[ωB97M-V/C-PCM//B3LYP-D4] aqueous cleavage of the Si-Ge bond of Si(OH)-Ge at a corner of a ten-atom cage cut from silicon and capped with H, as on a (111) face, with Si elsewhere (a cluster model of SiGe) by HF, plus 3 explicit H2O, etchant conc. 1 M, proceeding associatively (remark: this method missed its lab check): Gibbs energy of the reactant complex relative to the separated reactants (25 °C) = 22.2 kJ/mol, Gibbs energy of the first transition state relative to the separated reactants (Si-F forms and 2 H transfers, 25 °C) = 70.6 kJ/mol, Gibbs energy of the first intermediate relative to the separated reactants (adduct, 25 °C) = 60.9 kJ/mol, Gibbs energy of the second intermediate relative to the separated reactants (with the bond broken and a new group on the center, 25 °C) = 67.8 kJ/mol, Gibbs energy of the product complex relative to the separated reactants (25 °C) = -46.1 kJ/mol
[ωB97M-V/C-PCM//B3LYP-D4] cleavage of the Hf–O bond by aqueous HF2⁻ in the Hf(OH)3-OHf(OH)3 cluster model of HfO2, 4 additional explicit water molecules, 1 M etchant, pathway in which the metal first binds the incoming group (remark: this method missed its lab check; includes the metal's uptake of water; the metal may hold too few waters; forms with a further bridge, which can be much lower, were left out): Gibbs energy of the reactant complex relative to the separated reactants (25 °C) = -169.2 kJ/mol, Gibbs energy of the first transition state relative to the separated reactants (Hf-F forms, 25 °C) = -128.1 kJ/mol, Gibbs energy of the first intermediate relative to the separated reactants (with the bond whole and a new group other than water on the metal, 25 °C) = -204.6 kJ/mol, Gibbs energy of the second transition state relative to the separated reactants (Hf-F forms, 25 °C) = -170.3 kJ/mol, Gibbs energy of the second intermediate relative to the separated reactants (with the bond whole and a new group other than water on the metal, 25 °C) = -241.0 kJ/mol, Gibbs energy of the third transition state relative to the separated reactants (Hf-O breaks, 25 °C) = -191.6 kJ/mol